Within r2SCAN+rVV10, the band of the N-H stretch of hydrogen-bonded NH bonded to three Al (one mode per cell) at the reacting site after the step N-H* + SiMe3(NMe2) → N-SiMe3* + HNMe2 on (10-10) surface of AlN with one NH2 group bonded to each outermost aluminum and one hydrogen atom to each outermost nitrogen (cell covering 0.9 square nanometres) (remark: the product may have lower forms; rough for a hydrogen-bonded group) is found to have an anharmonic vibrational frequency in the Morse approximation of 3037 1/cm.

Within r2SCAN+rVV10, the band of the O-H stretch of hydrogen-bonded OH bonded to Si (the higher in wavenumber of 2 such; one mode per cell) at the reacting site after the step O-SiH2I* + H2O → O-SiH2(OH)* + HI (earlier: SiH2I2 binds at O-H and loses I as HI) on α-cristobalite SiO2(101) with 4.9 single silanols per nm² (1.6 nm² cell) (remark: such values missed their lab check in r2SCAN+rVV10; the product may have lower forms; rough for a hydrogen-bonded group) is found to have an anharmonic vibrational frequency in the Morse approximation of 3402 1/cm.

The band of the N-H stretch of weakly hydrogen-bonded NH bonded to two Si (one mode per cell) at the reacting site before the step N-MoF5* + N2H4 → N-MoF4(NHNH2)* + HF (earlier: MoF6 binds at N-H and loses F as HF; one surface proton had also moved) on NH2/NH-terminated β-Si3N4(0001) (6.0 NH2 nm⁻², 6.0 NH nm⁻²) (cell covering 1.5 square nanometres) was studied in r2SCAN+rVV10 (remark: such values missed their lab check in r2SCAN+rVV10; rough for a hydrogen-bonded group), where its anharmonic vibrational frequency in the Morse approximation equals 3182 1/cm.

The band of the O-H stretch of hydrogen-bonded OH bonded to two Hf (one mode per cell) at the reacting site after the step O-H* + SiMe3Cl → O-SiMe3* + HCl on hydroxylated (-111)-oriented monoclinic HfO2 surface with 2.3 × 10¹⁴ terminal and 2.3 × 10¹⁴ bridging OH per cm² (cell covering 1.3 square nanometres) was studied in r2SCAN+rVV10 (remark: such values missed their lab check in r2SCAN+rVV10; the product may have lower forms; rough for a hydrogen-bonded group), where its anharmonic vibrational frequency in the Morse approximation equals 3224 1/cm.

Within r2SCAN+rVV10, the band of the O-H stretch of hydrogen-bonded OH bonded to two Al (the highest in wavenumber of 4 such; one mode per cell) at the reacting site before the step O-H* + O-MoF5* → (O)2MoF4* + HF (earlier: MoF6 binds at O-H and loses F as HF) on hydroxyl-terminated α-Al2O3(0001) (15.3 μ-OH/nm²) (cell covering 1.4 square nanometres) (remark: such values missed their lab check in r2SCAN+rVV10; rough for a hydrogen-bonded group) is found to have an anharmonic vibrational frequency in the Morse approximation of 3629 1/cm.

The band of the antisymmetric N-H stretch of weakly hydrogen-bonded NH2 bonded to Ga (the lower in wavenumber of 2 such; 3 modes per cell) on GaN(0001) with 0.75 ML NH2 and 0.25 ML NH3 on the top-layer Ga atoms (cell covering 1.0 square nanometres) was studied in r2SCAN+rVV10 (remark: the slab has an unscreened polarization field; rough for a hydrogen-bonded group), where its anharmonic vibrational frequency in the Morse approximation equals 3336 1/cm.

Within r2SCAN+rVV10, the band of the O-H stretch of hydrogen-bonded OH2 bonded to Zr (3 modes per cell) on hydroxylated monoclinic ZrO2(-111), with 2.3 terminal OH, 2.3 bridging OH and 2.3 H2O per nm² (1.3 nm² cell) (remark: such values missed their lab check in r2SCAN+rVV10; rough for a hydrogen-bonded group) is found to have an anharmonic vibrational frequency in the Morse approximation of 2578 1/cm.

Within r2SCAN+rVV10, the band of the O-H stretch of weakly hydrogen-bonded OH bonded to three Mg (3 modes per cell) at the reacting site after the step O-H* + HfCl4 → O-HfCl3* + HCl on hydroxylated MgO(111), with 13.1 bridging OH per nm² (cell covering 0.9 square nanometres) (remark: such values missed their lab check in r2SCAN+rVV10; the product may have lower forms; rough for a hydrogen-bonded group) is found to have an anharmonic vibrational frequency in the Morse approximation of 3506 1/cm.